Simulation summary

Calculations on Hg2CdTe3 (Imm2) with r²SCAN with independent particles and HSE06's gap, where absorption reaches 1 per μm yield a photon energy at which absorption reaches 1 per μm of 0.62 eV.